DFT results

r2SCAN+rVV10 predicts that Au5 Ru1 (space group Cmmm) has a formation enthalpy of 0.2 eV/atom.
HSE06 predicts that Pb2AsI (space group R3m) (remark: doubtful: it includes the strain energy of another functional's geometry) has a formation enthalpy of -0.3 eV/atom.
PET-OMat-S (machine-learned potential) predicts that Ag2ZrP2 (space group P-3m1) has a formation enthalpy of -0.4 eV/atom.
r2SCAN gives ordered Sn0.75Si0.25O2 (space group C2) a formation enthalpy of -1.8 eV/atom.
WC predicts that Li2NaZnF6 (space group Fm-3m) has a formation enthalpy of -2.1 eV/atom.
PBEsol predicts that Al1 Ni1 Ru1 Ti1 (space group P4mm) has a formation enthalpy of -0.7 eV/atom.
r2SCAN gives F6 K1 Li1 Zr1 (space group P312) a formation enthalpy of -3.7 eV/atom.
PET-OMat-S+D3(BJ) (machine-learned potential) gives CdHg2Zn3Se6 (space group Pmm2) a formation enthalpy of -0.5 eV/atom.
HSE06 gives HfTiAl4 (space group F-43m) a formation enthalpy of -0.4 eV/atom.
r2SCAN predicts that Ir1 Pt3 Rh4 (space group R-3m) has a formation enthalpy of 0.0 eV/atom.
HSE06 gives Ru1 Ti4 (space group R-3m) a formation enthalpy of -0.4 eV/atom.
r2SCAN predicts that Cu7 In1 (space group Fm-3m) has a formation enthalpy of 0.0 eV/atom.
optB88-vdW predicts that Cu1 Ir3 Y4 (space group Im-3m) (remark: doubtful: it includes the strain energy of another functional's geometry) has a formation enthalpy of -0.8 eV/atom.
r2SCAN+SOC predicts that Rh3 Ti1 Zr2 (space group P4/mmm) has a formation enthalpy of -0.8 eV/atom.
PBEsol gives Bi1 K1 S2 (space group R3m) a formation enthalpy of -0.8 eV/atom.
PBEsol gives Mg2 Pt3 Sc1 (space group P4/mmm) a formation enthalpy of -1.0 eV/atom.
PBEsol gives CdBe7S5Se3 (space group P3m1) a formation enthalpy of -0.9 eV/atom.
PBEsol predicts that Ag2 Cd1 Ge1 S3 Se1 (space group Cm) has a formation enthalpy of -0.3 eV/atom.
PBEsol+D3(BJ)-ATM gives ordered AlSeCl0.5Br0.5 (space group Cm) a formation enthalpy of -1.1 eV/atom.
LDA predicts that Ca1 I6 Sr2 (space group P-62m) has a formation enthalpy of -2.0 eV/atom.
PBEsol predicts that C3 Sc1 Zr5 (space group Cm) has a formation enthalpy of -0.7 eV/atom.
r2SCAN+rVV10 predicts that As1 B1 Ga1 N1 (space group P-6m2) has a formation enthalpy of 0.1 eV/atom.
WC predicts that Ga4 In1 Mg1 O8 (space group F-43m) has a formation enthalpy of -1.9 eV/atom.
PET-OMat-S (machine-learned potential) gives Ge1 Rh4 Ti1 Zn2 (space group P4/mmm) a formation enthalpy of -0.6 eV/atom.